r²SCAN run on V6Ni16Si7 G-phase finished: B0 = 202 GPa
r²SCAN run on lutetium magnesium platinum oxide (Lu2MgPtO6) [P2_1/c] finished: B0 = 184 GPa
r²SCAN run on C2 O3 Pa2 Th1 [R3m] finished: B0 = 186 GPa
r²SCAN+rVV10 run on Ba20 O1 Te19 [P-1] finished: B0 = 29 GPa
r²SCAN+rVV10 run on Bi4 O8 Te1 Y2 [P4/mmm] finished: B0 = 65 GPa
r²SCAN run on O1 Sc2 Si1 Sn1 Y2 [P4/nmm] finished: B0 = 68 GPa
r²SCAN run on MnGeO4 [Cmmm] finished: B0 = 254 GPa
r²SCAN+rVV10 run on scandium indium selenide (ScInSe2) [R3m] finished: B0 = 47 GPa
r²SCAN run on ordered Sc0.25Al0.75N [Cmmm] finished: B0 = 254 GPa
GGA-PBEsol run on nickel carbide (Ni8C) [C2/m] finished: B0 = 218 GPa
r²SCAN run on strontium gallium oxide (Sr2Ga2O5) [Ima2] finished: B0 = 133 GPa
r²SCAN+U run on Cr3 Li4 O16 Sc1 Si4 [P2] finished: B0 = 175 GPa
r²SCAN run on indium hafnium nitride (In3Hf6N4) [P-6m2] finished: B0 = 159 GPa
r²SCAN+U run on nickel manganese oxide (Ni11Mn3O16) [C2/m] finished: B0 = 181 GPa
GGA-PBEsol run on Li5Zr6PtCu24 intermetallic [P-4m2] finished: B0 = 134 GPa
r²SCAN run on Ca1 O6 Te1 Zr1 [P312] finished: B0 = 103 GPa